Simulation summary

DFT-HSE06 run on FeCoNi2B2 [Cm], Zn substituting for Co, 1 in 6 finished: DOS near EF (about ±0.4 eV) = 0.238 states/eV per atom, DOS spin polarization near EF = -6.93 %, total magnetization of the cell = 28.07 μ_B, maximum spin magnetic moment on a single atom = 3.034 μ_B
DFT-r2SCAN run on La2Pd3AgP4 [C222], Cu substituting for Pd (4-fold site), 1 in 9 finished: DOS near EF (about ±0.4 eV) = 0.310 states/eV per atom
DFT-PBEsol run on LaIrRhO6 [P312] (remark: not the ground state) finished: DOS near EF (about ±0.4 eV) = 0.611 states/eV per atom, DOS spin polarization near EF = -10.97 %, maximum spin magnetic moment on a single atom = 1.030 μ_B, formation energy referenced to the P-31m phases of LaIr2O6 and LaRh2O6 = -22.14 meV atom⁻¹
DFT-HSE06 run on LaZn5Ga7 [C2, monoclinic], point defect La_Ga^0 (next to 7 Ga, 1 La and 6 Zn), 26-site supercell finished: DOS near EF (about ±0.4 eV) = 0.325 states/eV per atom
r2SCAN+rVV10 run on Nb2WSe2Te4 [P3m1, trigonal] finished: DOS near EF (about ±0.4 eV) = 0.585 states/eV per atom
r2SCAN+rVV10 run on YMn2Ga2C [P4/mmm], neutral Y interstitial, 24-atom cell finished: DOS near EF (about ±0.4 eV) = 0.425 states/eV per atom, DOS spin polarization near EF = 15.19 %, total magnetization of the cell = 20.38 μ_B, maximum spin magnetic moment on a single atom = 2.719 μ_B
BEEF-vdW run on ScCo2In [P4/mmm, tetragonal], point defect V_Sc^0, 32-site supercell finished: DOS near EF (about ±0.4 eV) = 0.848 states/eV per atom
DFT-PBEsol run on Sc2Ni3Sn2 [R3m] finished: DOS near EF (about ±0.4 eV) = 0.665 states/eV per atom
r2SCAN+SOC run on Mg2AuAg [P4/mmm] finished: DOS near EF (about ±0.4 eV) = 0.276 states/eV per atom
DFT-r2SCAN run on Pt7Cu2 [P-31m, trigonal], point defect V_Pt^0 (next to 6 Cu and 6 Pt), 27-site supercell finished: DOS near EF (about ±0.4 eV) = 1.023 states/eV per atom
DFT-PBEsol run on Ti3Al [I4/mmm], neutral Ti vacancy (site 1 of 2), 36-atom cell finished: DOS near EF (about ±0.4 eV) = 1.113 states/eV per atom
DFT-PBEsol run on Hf4GaN2 [P21/m, monoclinic], point defect V_Hf^0 (3-fold site), 28-site supercell (remark: doubtful: it relaxed to a cell whose proportions differ from the given one's by over 8%) finished: DOS near EF (about ±0.4 eV) = 0.339 states/eV per atom